Relaxed structures from a DFT study of these cases:
- B on Si's site with added H near the interface of pseudomorphic Si0.75Ge0.25 on Si(001)
- B on Si's site near the interface of pseudomorphic Si0.75Ge0.25 on Si(001)

They can include metastable forms and reference structures, such as a clean host or a free molecule. Learned potentials proposed many of the starting structures, and made any amorphous part.

A periodic cell (BGe30HSi209), relaxed in r2SCAN:
241
Lattice="12.174 0 0 0 12.174 0 0 0 32.9198" pbc="T T T"
Si 7.917 0.594 0.697
Si 11.565 1.85 0.701
Si 3.039 3.028 0.719
Si 6.681 4.282 0.698
Ge 10.344 5.47 0.724
Si 1.83 6.681 0.715
Si 5.471 7.921 0.712
Ge 9.123 9.131 0.721
Ge 0.63 10.306 0.698
Si 4.271 11.561 0.721
Ge 0.016 0.021 2.097
Si 3.661 1.21 2.089
Ge 7.31 2.438 2.092
Si 10.968 3.627 2.117
Si 2.407 4.846 2.07
Si 6.107 6.104 2.063
Si 9.752 7.305 2.128
Si 1.231 8.476 2.115
Si 4.859 9.733 2.094
Si 8.478 10.972 2.098
Ge 4.25 5.49 3.446
Si 7.912 6.703 3.446
Si 1.867 0.602 3.477
Si 5.471 1.789 3.472
Si 9.163 3.018 3.49
Si 0.604 4.27 3.47
Si 11.582 7.889 3.486
Si 3.042 9.127 3.473
Si 6.673 10.344 3.469
Ge 10.314 11.557 3.509
Si 7.298 8.509 4.801
Si 10.982 9.701 4.848
Si 2.468 10.963 4.834
Si 6.09 12.165 4.849
Si 9.721 1.229 4.907
Ge 1.214 2.429 4.876
Ge 4.869 3.619 4.884
Ge 8.534 4.871 4.862
Si 0.006 6.073 4.868
Si 3.614 7.311 4.85
Si 7.888 0.614 6.239
Si 1.826 6.677 6.237
Ge 5.482 7.876 6.215
Ge 9.137 9.073 6.214
Ge 0.633 10.351 6.245
Si 4.264 11.597 6.21
Si 11.541 1.812 6.275
Si 3.032 3.044 6.295
Si 6.708 4.244 6.269
Si 10.381 5.46 6.262
Si 3.651 1.208 7.62
Si 7.306 2.425 7.619
Si 10.97 3.641 7.638
Si 2.43 4.874 7.638
Si 6.083 6.043 7.633
Si 9.724 7.246 7.633
Si 1.229 8.484 7.613
Ge 4.883 9.771 7.617
Ge 8.53 10.95 7.644
Si 0.004 0.017 7.653
Si 1.837 0.619 9.004
Si 5.482 1.818 8.972
Si 9.139 3.003 8.985
Si 0.613 4.262 9.015
Si 4.262 5.456 9.002
Si 7.897 6.658 8.986
Ge 11.559 7.91 9.013
Ge 3.033 9.114 9.042
Si 6.703 10.309 9.038
Si 10.38 11.561 9.03
Si 8.537 4.844 10.323
Ge 6.114 0.002 10.384
Si 9.742 1.201 10.374
Si 1.258 2.449 10.37
Si 4.829 3.614 10.351
Si 0.024 6.074 10.398
Si 10.953 9.753 10.421
Si 2.381 10.972 10.386
Ge 3.706 7.254 10.481
Ge 7.277 8.458 10.45
Si 6.756 4.053 11.607
Si 7.958 0.6 11.781
Ge 11.595 1.796 11.754
Si 3.043 3.055 11.782
Ge 10.323 5.516 11.759
Si 1.81 6.668 11.801
Si 9.135 9.147 11.782
Si 0.605 10.336 11.778
Ge 4.223 11.559 11.774
Si 5.534 7.751 11.963
H 6.365 5.276 12.591
Si 1.216 8.514 13.135
Si 3.618 1.231 13.152
Si 7.347 2.408 13.157
Ge 10.985 3.667 13.183
Si 2.516 4.897 13.169
Si 9.622 7.323 13.162
Ge 4.872 9.692 13.197
Si 8.524 10.954 13.162
Si 0.01 12.133 13.168
B 6.007 6.322 13.357
Si 4.41 5.587 14.445
Si 7.721 6.702 14.446
Si 1.826 0.583 14.522
Ge 5.466 1.851 14.537
Si 9.112 3.099 14.544
Si 0.688 4.28 14.521
Ge 11.51 7.936 14.507
Si 10.347 11.562 14.52
Si 2.999 9.114 14.562
Si 6.714 10.371 14.561
Ge 9.716 1.233 15.909
Ge 1.233 2.432 15.915
Si 4.885 3.752 15.878
Si 8.464 4.936 15.863
Ge 0.013 6.08 15.925
Si 3.664 7.303 15.897
Si 7.296 8.525 15.895
Si 10.937 9.774 15.922
Si 2.423 10.954 15.906
Si 6.081 12.171 15.927
Si 7.878 0.609 17.305
Si 11.556 1.842 17.308
Si 3.091 3.088 17.267
Si 6.696 4.284 17.272
Si 10.297 5.483 17.258
Si 1.864 6.71 17.293
Si 5.473 7.94 17.268
Si 9.117 9.132 17.267
Si 0.598 10.366 17.274
Si 4.247 11.57 17.271
Si 12.168 0.01 18.648
Si 3.663 1.242 18.623
Si 7.294 2.455 18.642
Si 10.93 3.674 18.638
Si 2.442 4.881 18.65
Si 6.083 6.11 18.633
Si 9.735 7.313 18.633
Si 1.223 8.54 18.634
Si 4.862 9.753 18.642
Si 8.509 10.954 18.643
Si 1.831 0.632 19.989
Si 5.476 1.839 20.006
Si 9.119 3.052 20.008
Si 0.597 4.278 19.991
Si 4.265 5.495 20.007
Si 7.908 6.711 19.999
Si 11.567 7.921 19.99
Si 3.04 9.149 20.005
Si 6.687 10.356 20.008
Si 10.339 11.569 20.001
Si 6.085 0.012 21.366
Si 9.732 1.223 21.364
Si 1.209 2.451 21.355
Si 4.867 3.666 21.367
Si 8.515 4.883 21.363
Si 12.172 6.1 21.36
Si 3.649 7.319 21.366
Si 7.3 8.531 21.368
Si 10.954 9.744 21.359
Si 2.435 10.979 21.36
Si 7.91 0.616 22.729
Si 11.561 1.834 22.721
Si 3.035 3.057 22.721
Si 6.693 4.27 22.729
Si 10.345 5.488 22.721
Si 1.823 6.707 22.724
Si 5.475 7.923 22.729
Si 9.129 9.138 22.725
Si 0.606 10.361 22.719
Si 4.258 11.579 22.726
Si 12.17 0.009 24.085
Si 3.646 1.231 24.084
Si 7.302 2.442 24.088
Si 10.953 3.66 24.084
Si 2.43 4.88 24.086
Si 6.084 6.095 24.09
Si 9.738 7.311 24.087
Si 1.215 8.535 24.084
Si 4.867 9.75 24.087
Si 8.521 10.963 24.089
Si 1.822 0.618 25.447
Si 5.474 1.833 25.446
Si 9.129 3.048 25.448
Si 0.605 4.269 25.447
Si 4.257 5.484 25.448
Si 7.913 6.7 25.449
Si 11.564 7.921 25.447
Si 3.041 9.14 25.446
Si 6.694 10.354 25.449
Si 10.346 11.573 25.451
Si 6.082 0.006 26.809
Si 9.738 1.224 26.814
Si 1.215 2.443 26.811
Si 4.867 3.657 26.809
Si 8.518 4.872 26.811
Si 12.171 6.094 26.811
Si 3.649 7.311 26.806
Si 7.304 8.526 26.809
Si 10.955 9.745 26.811
Si 2.433 10.965 26.808
Si 7.908 0.612 28.172
Si 11.566 1.833 28.175
Si 3.044 3.048 28.172
Si 6.691 4.261 28.173
Si 10.344 5.478 28.172
Si 1.826 6.701 28.17
Si 5.477 7.913 28.166
Si 9.129 9.135 28.173
Si 0.61 10.352 28.17
Si 4.258 11.57 28.173
Si 0.004 0.004 29.532
Si 3.651 1.223 29.537
Si 7.298 2.434 29.537
Si 10.955 3.656 29.542
Si 2.436 4.875 29.532
Si 6.078 6.086 29.531
Si 9.733 7.303 29.53
Si 1.22 8.527 29.533
Si 4.871 9.737 29.526
Si 8.52 10.962 29.535
Si 1.828 0.609 30.899
Si 5.475 1.826 30.907
Si 9.125 3.039 30.898
Si 0.616 4.264 30.897
Si 4.256 5.479 30.903
Si 7.903 6.696 30.889
Si 11.563 7.907 30.884
Si 3.053 9.125 30.893
Si 6.691 10.349 30.893
Si 10.351 11.573 30.891
Si 8.496 4.865 32.245
Si 7.276 8.514 32.248
Si 10.954 9.734 32.228
Si 2.473 10.959 32.246
Si 9.743 1.217 32.267
Si 1.22 2.436 32.262
Si 4.857 3.652 32.27
Si 0.018 6.095 32.253
Si 3.65 7.303 32.272
Si 6.088 12.169 32.266

A periodic cell (BGe30HSi209), relaxed in r2SCAN:
241
Lattice="12.174 0 0 0 12.174 0 0 0 32.9198" pbc="T T T"
Si 7.91 0.594 0.692
Si 11.556 1.851 0.699
Si 3.03 3.03 0.717
Si 6.672 4.284 0.695
Ge 10.335 5.471 0.721
Si 1.821 6.684 0.716
Si 5.461 7.924 0.709
Ge 9.113 9.132 0.718
Ge 0.62 10.307 0.696
Si 4.26 11.564 0.72
Ge 0.006 0.022 2.095
Si 3.65 1.213 2.09
Ge 7.304 2.438 2.086
Si 10.959 3.628 2.115
Si 2.399 4.848 2.068
Si 6.097 6.107 2.061
Si 9.743 7.307 2.125
Si 1.224 8.481 2.117
Si 4.849 9.737 2.092
Si 8.467 10.974 2.096
Ge 4.241 5.496 3.445
Si 7.903 6.706 3.444
Si 1.854 0.606 3.48
Si 5.467 1.791 3.466
Si 9.152 3.021 3.488
Si 0.595 4.271 3.468
Si 11.573 7.892 3.484
Si 3.035 9.138 3.478
Si 6.663 10.347 3.467
Ge 10.302 11.561 3.507
Si 7.287 8.511 4.8
Si 10.972 9.704 4.845
Si 2.463 10.975 4.844
Si 6.078 12.168 4.848
Si 9.707 1.231 4.906
Ge 1.198 2.432 4.881
Ge 4.87 3.623 4.876
Ge 8.521 4.873 4.861
Si -0.001 6.075 4.864
Si 3.607 7.319 4.851
Si 7.874 0.618 6.238
Si 1.817 6.682 6.234
Ge 5.474 7.881 6.219
Ge 9.127 9.078 6.212
Ge 0.62 10.358 6.244
Si 4.259 11.617 6.226
Si 11.518 1.819 6.283
Si 3.035 3.038 6.278
Si 6.698 4.254 6.275
Si 10.374 5.46 6.255
Si 3.659 1.235 7.644
Si 7.28 2.423 7.619
Si 10.934 3.648 7.649
Si 2.452 4.869 7.607
Si 6.072 6.053 7.646
Si 9.713 7.243 7.621
Si 1.22 8.492 7.613
Ge 4.875 9.78 7.618
Ge 8.517 10.953 7.643
Si 12.165 0.022 7.655
Si 1.831 0.617 8.998
Si 5.474 1.877 9.021
Si 9.086 3.019 9.003
Si 0.639 4.228 8.958
Si 4.253 5.442 9.012
Si 7.902 6.665 8.991
Ge 11.538 7.916 9.005
Ge 3.024 9.119 9.04
Si 6.691 10.325 9.044
Si 10.363 11.569 9.033
Si 0.097 6.057 10.315
Ge 6.103 0.025 10.385
Si 9.713 1.211 10.375
Si 1.261 2.443 10.363
Si 4.896 3.684 10.44
Si 8.36 4.819 10.362
Ge 7.25 8.463 10.447
Si 10.942 9.76 10.428
Si 2.38 10.975 10.382
Ge 3.704 7.256 10.468
Ge 10.414 5.177 11.493
Ge 11.592 1.774 11.737
Si 7.913 0.695 11.792
Si 3.051 3.049 11.761
Si 1.815 6.652 11.801
Si 9.08 9.249 11.775
Si 0.603 10.336 11.772
Ge 4.225 11.542 11.776
Si 6.597 4.469 11.928
Si 5.546 7.668 11.962
H 10.112 6.623 12.255
Si 3.62 1.226 13.146
Si 7.286 2.538 13.115
Si 1.213 8.51 13.12
Ge 10.988 3.611 13.231
Si 2.52 4.874 13.159
B 6.073 6.073 13.154
Ge 4.878 9.643 13.167
Si 8.48 11.044 13.169
Si 0.006 12.124 13.17
Si 9.52 7.583 13.353
Si 4.46 5.548 14.37
Si 7.64 6.625 14.4
Si 1.826 0.581 14.514
Ge 5.474 1.846 14.528
Si 9.064 3.086 14.543
Si 0.698 4.284 14.522
Si 3.004 9.098 14.549
Si 10.334 11.574 14.518
Ge 11.542 7.972 14.554
Si 6.693 10.361 14.552
Si 3.684 7.261 15.844
Ge 9.707 1.237 15.911
Ge 1.227 2.427 15.915
Si 4.872 3.741 15.86
Si 8.466 4.931 15.86
Ge 0.006 6.071 15.932
Si 7.281 8.492 15.856
Si 10.93 9.804 15.946
Si 2.421 10.944 15.892
Si 6.069 12.163 15.918
Si 5.461 7.927 17.247
Si 9.096 9.115 17.248
Si 7.866 0.599 17.297
Si 11.549 1.843 17.305
Si 3.087 3.087 17.262
Si 6.684 4.277 17.256
Si 10.287 5.482 17.263
Si 1.882 6.703 17.267
Si 0.604 10.376 17.28
Si 4.238 11.566 17.264
Si 3.655 1.238 18.616
Si 7.285 2.45 18.631
Si 10.922 3.671 18.638
Si 2.434 4.878 18.642
Si 6.077 6.104 18.62
Si 9.727 7.313 18.63
Si 1.227 8.53 18.617
Si 4.855 9.744 18.626
Si 8.496 10.941 18.629
Si 12.164 0.015 18.65
Si 1.826 0.633 19.989
Si 5.468 1.835 19.997
Si 9.108 3.046 20
Si 0.591 4.277 19.987
Si 4.26 5.491 19.998
Si 7.899 6.705 19.991
Si 11.567 7.917 19.978
Si 3.036 9.142 19.995
Si 6.676 10.347 19.998
Si 10.329 11.559 19.989
Si 10.951 9.739 21.349
Si 6.077 0.006 21.356
Si 9.722 1.215 21.354
Si 1.202 2.45 21.352
Si 4.859 3.661 21.359
Si 8.506 4.878 21.356
Si 12.165 6.098 21.354
Si 3.643 7.315 21.358
Si 7.291 8.525 21.36
Si 2.429 10.973 21.351
Si 7.902 0.61 22.72
Si 11.552 1.829 22.712
Si 3.029 3.055 22.716
Si 6.685 4.266 22.722
Si 10.337 5.484 22.714
Si 1.816 6.704 22.718
Si 5.467 7.918 22.723
Si 9.124 9.132 22.715
Si 0.601 10.357 22.711
Si 4.252 11.574 22.719
Si 12.162 0.006 24.078
Si 3.639 1.227 24.078
Si 7.294 2.437 24.081
Si 10.945 3.656 24.076
Si 2.423 4.878 24.081
Si 6.076 6.091 24.084
Si 9.729 7.307 24.08
Si 1.207 8.531 24.078
Si 4.86 9.746 24.081
Si 8.514 10.958 24.081
Si 1.814 0.615 25.441
Si 5.466 1.829 25.44
Si 9.121 3.045 25.442
Si 0.596 4.266 25.441
Si 4.25 5.482 25.443
Si 7.905 6.697 25.443
Si 11.556 7.918 25.441
Si 3.033 9.137 25.441
Si 6.687 10.35 25.443
Si 10.339 11.57 25.444
Si 6.075 0.003 26.803
Si 9.73 1.222 26.808
Si 1.207 2.441 26.805
Si 4.859 3.654 26.804
Si 8.51 4.869 26.806
Si 12.162 6.091 26.805
Si 3.641 7.309 26.802
Si 7.296 8.523 26.805
Si 10.947 9.743 26.806
Si 2.425 10.963 26.803
Si 7.9 0.611 28.166
Si 11.557 1.832 28.17
Si 3.035 3.046 28.167
Si 6.683 4.259 28.168
Si 10.336 5.477 28.167
Si 1.817 6.7 28.165
Si 5.469 7.912 28.162
Si 9.121 9.134 28.168
Si 0.602 10.351 28.165
Si 4.25 11.568 28.168
Si 12.17 0.003 29.527
Si 3.643 1.222 29.533
Si 7.29 2.433 29.533
Si 10.947 3.655 29.538
Si 2.427 4.874 29.528
Si 6.07 6.085 29.527
Si 9.724 7.302 29.525
Si 1.211 8.525 29.529
Si 4.863 9.736 29.522
Si 8.511 10.961 29.531
Si 1.819 0.609 30.895
Si 5.466 1.826 30.903
Si 9.116 3.039 30.894
Si 0.607 4.265 30.894
Si 4.247 5.479 30.899
Si 7.894 6.696 30.885
Si 11.554 7.907 30.88
Si 3.044 9.125 30.89
Si 6.682 10.349 30.889
Si 10.343 11.572 30.887
Si 8.487 4.866 32.242
Si 7.267 8.515 32.245
Si 10.945 9.735 32.225
Si 2.464 10.96 32.244
Si 9.735 1.217 32.262
Si 1.211 2.437 32.259
Si 4.848 3.652 32.267
Si 0.01 6.097 32.251
Si 3.64 7.303 32.269
Si 6.078 12.17 32.263

A periodic cell (BGe30HSi209, charge -1, net moment 1 μB), relaxed in r2SCAN:
241
Lattice="12.174 0 0 0 12.174 0 0 0 32.9198" pbc="T T T"
Si 7.914 0.605 0.692
Si 11.563 1.859 0.699
Si 3.037 3.038 0.716
Si 6.679 4.292 0.694
Ge 10.344 5.481 0.72
Si 1.829 6.691 0.717
Si 5.469 7.932 0.713
Ge 9.121 9.141 0.72
Ge 0.628 10.314 0.699
Si 4.267 11.571 0.723
Ge 0.01 0.031 2.096
Si 3.655 1.223 2.089
Ge 7.309 2.45 2.088
Si 10.969 3.639 2.111
Si 2.405 4.855 2.069
Si 6.105 6.114 2.062
Si 9.75 7.315 2.127
Si 1.23 8.487 2.119
Si 4.856 9.745 2.096
Si 8.471 10.986 2.095
Ge 4.248 5.505 3.446
Si 7.91 6.717 3.445
Si 1.859 0.622 3.479
Si 5.467 1.808 3.468
Si 9.162 3.04 3.482
Si 0.601 4.282 3.469
Si 11.579 7.9 3.486
Si 3.039 9.148 3.479
Si 6.67 10.362 3.471
Ge 10.302 11.578 3.506
Si 6.087 0.016 4.848
Si 3.609 7.327 4.849
Si 7.296 8.524 4.798
Si 10.968 9.717 4.835
Si 2.466 10.989 4.838
Si 9.719 1.257 4.901
Ge 1.202 2.444 4.886
Ge 4.867 3.635 4.885
Ge 8.53 4.887 4.862
Si 0.002 6.082 4.868
Si 7.885 0.66 6.229
Si 1.822 6.688 6.235
Ge 5.479 7.892 6.211
Ge 9.134 9.085 6.215
Ge 0.612 10.382 6.226
Si 4.262 11.64 6.217
Si 11.522 1.842 6.292
Si 3.029 3.058 6.295
Si 6.705 4.262 6.273
Si 10.378 5.472 6.264
Si 3.664 1.25 7.648
Si 7.302 2.454 7.638
Si 2.427 4.882 7.637
Si 6.078 6.062 7.635
Si 9.719 7.252 7.635
Si 1.194 8.508 7.579
Ge 4.882 9.799 7.599
Ge 8.546 10.995 7.61
Si 12.169 0.038 7.653
Si 10.938 3.665 7.667
Si 1.831 0.643 8.997
Si 5.483 1.9 9.018
Si 9.099 3.059 9.038
Si 0.609 4.272 9.012
Si 4.269 5.437 9.001
Si 7.902 6.637 8.992
Ge 11.555 7.919 9.015
Ge 2.991 9.172 8.984
Si 6.71 10.392 8.989
Si 10.373 11.586 9.036
Ge 7.351 8.537 10.342
Ge 6.121 0.049 10.383
Si 9.729 1.225 10.379
Si 1.252 2.461 10.371
Si 8.437 4.857 10.429
Si 0.025 6.077 10.397
Ge 3.605 7.268 10.375
Si 10.945 9.765 10.421
Si 2.369 10.996 10.381
Si 4.902 3.69 10.454
Si 5.418 8.094 11.636
Ge 10.319 5.513 11.742
Si 7.949 0.648 11.797
Ge 11.591 1.804 11.755
Si 3.046 3.068 11.764
Si 1.804 6.666 11.815
Si 9.138 9.158 11.802
Si 0.602 10.343 11.776
Ge 4.214 11.609 11.756
Si 6.651 4.383 11.927
H 5.866 6.861 12.579
Si 7.327 2.475 13.141
Si 1.211 8.516 13.13
Si 3.616 1.259 13.159
Ge 10.979 3.67 13.187
Si 2.524 4.881 13.169
Si 9.628 7.303 13.158
Ge 4.852 9.76 13.214
Si 8.523 10.98 13.157
Si 0.01 12.136 13.166
B 6.178 5.822 13.345
Si 4.453 5.482 14.436
Si 7.758 6.589 14.439
Si 1.834 0.568 14.518
Ge 5.494 1.817 14.537
Si 9.113 3.063 14.547
Si 0.692 4.267 14.517
Ge 11.512 7.923 14.506
Si 10.355 11.546 14.52
Si 3.001 9.079 14.56
Si 6.741 10.337 14.56
Ge 9.728 1.209 15.913
Ge 1.238 2.415 15.915
Si 4.889 3.684 15.905
Si 8.507 4.882 15.895
Ge 0.025 6.064 15.923
Si 3.707 7.247 15.859
Si 7.302 8.45 15.855
Si 10.941 9.755 15.92
Si 2.433 10.93 15.9
Si 6.089 12.133 15.927
Si 9.113 9.096 17.244
Si 7.886 0.582 17.302
Si 11.566 1.821 17.31
Si 3.09 3.055 17.284
Si 6.708 4.255 17.277
Si 10.325 5.459 17.279
Si 1.894 6.687 17.269
Si 5.486 7.91 17.255
Si 0.607 10.345 17.27
Si 4.254 11.542 17.271
Si 3.668 1.209 18.631
Si 7.303 2.426 18.645
Si 10.948 3.647 18.649
Si 2.45 4.863 18.647
Si 6.094 6.085 18.63
Si 9.744 7.295 18.631
Si 1.242 8.513 18.62
Si 4.872 9.723 18.634
Si 8.513 10.919 18.63
Si 0.005 12.161 18.647
Si 1.837 0.606 19.995
Si 5.483 1.815 20.007
Si 9.129 3.029 20.008
Si 0.612 4.259 19.996
Si 4.274 5.475 20.004
Si 7.917 6.691 19.997
Si 11.581 7.902 19.981
Si 3.05 9.126 20
Si 6.694 10.332 20.002
Si 10.345 11.542 19.991
Si 9.74 1.198 21.359
Si 1.22 2.43 21.357
Si 4.874 3.646 21.364
Si 8.522 4.863 21.361
Si 0.005 6.083 21.358
Si 3.657 7.299 21.364
Si 7.307 8.51 21.365
Si 10.966 9.724 21.354
Si 2.443 10.954 21.36
Si 6.093 12.162 21.363
Si 7.917 0.597 22.725
Si 11.568 1.817 22.717
Si 3.044 3.041 22.722
Si 6.699 4.254 22.726
Si 10.351 5.473 22.719
Si 1.829 6.693 22.723
Si 5.481 7.907 22.727
Si 9.138 9.121 22.72
Si 0.613 10.344 22.718
Si 4.266 11.56 22.725
Si 3.654 1.214 24.083
Si 7.309 2.426 24.085
Si 10.959 3.645 24.08
Si 2.435 4.866 24.084
Si 6.089 6.08 24.087
Si 9.742 7.297 24.084
Si 1.22 8.519 24.083
Si 4.873 9.734 24.086
Si 8.528 10.947 24.086
Si 0.003 12.169 24.083
Si 1.828 0.608 25.445
Si 5.48 1.822 25.445
Si 9.134 3.038 25.445
Si 0.609 4.258 25.445
Si 4.261 5.474 25.446
Si 7.917 6.691 25.447
Si 11.568 7.911 25.446
Si 3.046 9.13 25.446
Si 6.7 10.343 25.447
Si 10.352 11.563 25.448
Si 9.742 1.215 26.811
Si 1.219 2.435 26.808
Si 4.871 3.648 26.806
Si 8.522 4.863 26.808
Si 0 6.085 26.808
Si 3.653 7.302 26.805
Si 7.308 8.517 26.808
Si 10.959 9.737 26.809
Si 2.437 10.957 26.807
Si 6.088 12.17 26.808
Si 7.912 0.608 28.169
Si 11.569 1.829 28.173
Si 3.046 3.045 28.17
Si 6.694 4.257 28.17
Si 10.347 5.474 28.169
Si 1.828 6.697 28.168
Si 5.48 7.909 28.165
Si 9.132 9.132 28.171
Si 0.612 10.349 28.169
Si 4.261 11.566 28.171
Si 0.006 0.002 29.531
Si 3.653 1.22 29.535
Si 7.3 2.431 29.535
Si 10.957 3.654 29.54
Si 2.438 4.873 29.53
Si 6.08 6.084 29.53
Si 9.735 7.301 29.528
Si 1.222 8.525 29.531
Si 4.872 9.735 29.525
Si 8.521 10.96 29.534
Si 1.829 0.612 30.898
Si 5.474 1.829 30.904
Si 9.125 3.042 30.895
Si 0.616 4.267 30.895
Si 4.257 5.483 30.902
Si 7.903 6.699 30.887
Si 11.564 7.911 30.882
Si 3.053 9.128 30.893
Si 6.691 10.352 30.892
Si 10.352 11.576 30.89
Si 8.495 4.87 32.242
Si 7.276 8.518 32.247
Si 10.953 9.738 32.226
Si 2.472 10.963 32.247
Si 6.085 0 32.263
Si 9.742 1.222 32.264
Si 1.219 2.44 32.26
Si 4.857 3.656 32.268
Si 0.02 6.101 32.251
Si 3.65 7.307 32.272
